Calculated properties

formula & symmetry & method & heat of formation [eV atom⁻¹] \\
\hline
tetragonal La$_2$MgN$_2$ & I4/mmm, No. 139 & r2SCAN & -1.16 \\